Computed values

compound & symmetry & system & method & result & lab value \\
\hline
Tl$_{2}$La$_{4}$Ag$_{4}$Te$_{9}$ & C2/m, No. 12 & temperature: 300 & HSE06 & lattice thermal conductivity along the c axis at room temperature (BTE, HSE06) 0.26 W/(m·K) & - \\
KAl$_{3}$GeAs$_{2}$ & Ama2, No. 40 & - & HSE06 & formation energy per atom -0.38 eV atom⁻¹ & - \\
tin sesquioxide (Sn$_{2}$O$_{3}$) & R-3, No. 148 & - & HSEsol & atomic volume 17.2 Å³ per atom & - \\
ordered Hf$_{0.75}$Zr$_{0.25}$C & Pm-3m, No. 221 & - & PBEsol & square-wire resistivity ρ (w = 8 nm, T = 300 K, SOC included) 46.2 μΩ-cm & - \\
tetragonal germania & - & bands: hse06, direction: fastest, kelvin: 300, field: 300, length: 50 & ensemble Monte Carlo (on r²SCAN's valleys corrected by HSE06) & transient electron drift velocity averaged over the initial 50 nm at 300 kV/cm 2.30 10⁷ cm/s; MC-simulated electron mobility μ$_{n}$ along the applied field 480 cm2/V·s & - \\
Bi$_{7}$Te & P-3m1, No. 164 & - & r²SCAN+rVV10 & imaginary part of the interband dielectric function averaged over 800–2500 nm 55.6; average 700–1350 nm optical absorption per particle volume for a small spherical nanoparticle in water 2.2 μm² per μm³; average 400–700 nm optical absorption per particle volume for a small spherical nanoparticle in water 7.1 μm² per μm³ & - \\
KBa$_{3}$Zr$_{2}$Nb$_{2}$O$_{12}$ & P-4m2, No. 115 & - & r²SCAN & magnetization M 0.00 μB per atom & - \\
Tl2RuO4 & Pnma & - & HSE06 & computed E$_{gap}$ 2.04 eV & - \\
copper barium tin selenide (BaCu$_{2}$SnSe$_{4}$) & Ama2, No. 40 & - & HSE06 & computed direct band gap 1.57 eV & band gap 1.8 eV \\
MgB$_{2}$N$_{2}$ & R-3m, No. 166 & - & HSE06 & computed E$_{gap}$ 3.04 eV & - \\
Ti$_{5}$Si$_{3}$C & P6$_{3}$/mcm, No. 193 & - & r²SCAN & minimum eigenvalue of the electron-phonon resistivity tensor ρ$_{e}$-ph at room temperature 37.30 μΩ-cm & - \\
Y3Ga4Se & R-3m & - & r²SCAN & magnetization M 0.00 μB per atom & - \\
Cd$_{6}$Sn$_{5}$As$_{12}$ & I-43m, No. 217 & - & r²SCAN+rVV10 & computed E$_{gap}$ 0.36 eV & - \\
ordered Hf$_{0.5}$Ti$_{0.5}$O$_{2}$ & I4$_{1}$/amd, No. 141 & - & PBE0, of the electrons alone, at long wavelengths & birefringence 0.159; refraction index 2.069 & Hf0.5Ti0.5O2 (orthorhombic, Pbcn): refractive index 2.08 (film, at 550 nm, as deposited, XPS Hf:Ti 0.48:0.52) \\
ordered Ge$_{0.25}$Si$_{0.75}$ & P-4m2, No. 115 & - & r²SCAN+rVV10 & incompressibility 93 GPa & - \\
BiSbB3N3 & P3 & - & rev-vdW-DF2 & density ρ 4.70 g/cm3; energy above the convex hull of competing phases 53 meV per atom & - \\
rocksalt hafnium nitride & Fm-3m, No. 225 & - & PBEsol & resistivity ρ at 300 K 11.0 μΩ-cm & resistivity 33 μΩ cm (rock-salt, bulk, approximate) \\
ordered Ba$_{0.5}$Sr$_{1.5}$CuO$_{3}$ & Pmm2, No. 25 & - & r²SCAN & atomic volume 15.2 Å³ per atom & - \\
SiOSe & P2$_{1}$/c, No. 14 & - & r²SCAN & density ρ 3.03 g/cm3; energy above the convex hull of competing phases 77 meV per atom; E$_{coh}$ per atom 5.03 eV atom⁻¹ & - \\
Zr3Mo3SiC5 & P63mc & - & r²SCAN & atomic volume 12.3 Å³ per atom & - \\
ZnTaMo$_{3}$O$_{8}$ (001) surface & P2$_{1}$, No. 4 & - & r²SCAN+U & surface energy 1.23 J m⁻² & - \\
KBa3Bi3SnO12 & R-3m & - & r²SCAN+rVV10 & atomic volume 15.4 Å³ per atom & - \\
Nb$_{4}$N$_{5}$ & I4/m, No. 87 & - & r²SCAN & formation energy per atom -1.23 eV atom⁻¹ & - \\
CsIn2SbAs & Pnma & - & r²SCAN+rVV10 & density ρ 5.82 g/cm3; energy above the convex hull of competing phases 63 meV per atom; E$_{coh}$ per atom 2.79 eV atom⁻¹; DOS at the Fermi level 0.23 per eV per atom & - \\